Simulation summary

According to ωB97M-V//ωB97X-D3(BJ), the gas-phase ion-pair formation e⁻ + GeHMe3 → GeHMe2⁺ + CH3⁻ + e⁻ (remark: not checked against measurements) has a thermochemical threshold energy at 0 K of 10.03 eV.
According to ωB97M-V//ωB97X-D3(BJ), the gas-phase ion-pair formation e⁻ + Mo(CO)5(PMe3) → Mo(CO)4(PMe3)⁻ + CO⁺ + e⁻ (remark: not checked against measurements) has a thermochemical threshold energy at 0 K of 14.58 eV.
According to ωB97M-V//ωB97X-D3(BJ), the gas-phase dissociative electron attachment e⁻ + LaOF → LaF⁻ + O (remark: not checked against measurements) has a thermochemical threshold energy at 0 K of 6.62 eV.
At the r2SCAN-D4//ωB97X-D3(BJ) level, the gas-phase dissociative electron attachment e⁻ + tBu-amd → CH3C(N)NC(CH3)3 + tBu⁻ (parent molecule: the neutral radical of the N,N'-di-tert-butylacetamidinato ligand) (remark: not checked against measurements) shows a thermochemical threshold energy at 0 K of 2.70 eV.
At the CCSD(T)//ωB97X-D3(BJ) level, the gas-phase dissociative electron attachment e⁻ + AsH(NHMe)2 → AsH(NHMe)⁻ + NHMe (remark: not checked against measurements) shows a thermochemical threshold energy at 0 K of 1.74 eV.
According to CCSD(T)//ωB97X-D3(BJ), the electron-attachment-induced fragmentation of vapor-phase InClBr into InBr⁻ and neutral Cl (remark: not checked against measurements) has a thermochemical threshold energy at 0 K of 1.29 eV.
According to ωB97M-V//ωB97X-D3(BJ), the gas-phase dissociative ionization e⁻ + LaMeCl2 → LaCl2 + CH3⁺ + 2 e⁻ (remark: not checked against measurements) has a thermochemical threshold energy at 0 K of 12.60 eV.
At the ωB97M-V//ωB97X-D3(BJ) level, gas-phase negative ion formation via e⁻ + IrClBr2 → IrClBr + Br⁻ (remark: not checked against measurements) shows a thermochemical threshold energy at 0 K of -1.42 eV.
According to CCSD(T)//ωB97X-D3(BJ), the gas-phase dissociative electron attachment e⁻ + AlMe2(NEtMe) → AlMe(NEtMe) + CH3⁻ (remark: not checked against measurements) has a thermochemical threshold energy at 0 K of 3.52 eV.
At the CCSD(T)//ωB97X-D3(BJ) level, the gas-phase dissociative ionization e⁻ + InMe(NEtMe) → InMe + NEtMe⁺ (rearranged) + 2 e⁻ (remark: not checked against measurements) shows a thermochemical threshold energy at 0 K of 6.31 eV.
At the B2GP-PLYP-D3(BJ)//ωB97X-D3(BJ) level, the gas-phase dissociative ionization e⁻ + TeO(OH)2 → TeO(OH)⁺ + OH + 2 e⁻ (remark: not checked against measurements) shows a thermochemical threshold energy at 0 K of 11.73 eV.
At the r2SCAN-D4//ωB97X-D3(BJ) level, the gas-phase dissociative electron attachment e⁻ + Mo(iPrCp)2 → Mo(iPrCp) + iPrCp⁻ (remark: not checked against measurements) shows a thermochemical threshold energy at 0 K of 3.58 eV.